According to SG4, the TlCdInBr6(11-20) surface (No. 149) (10.5 Å film) has an electron affinity of 3.86 eV.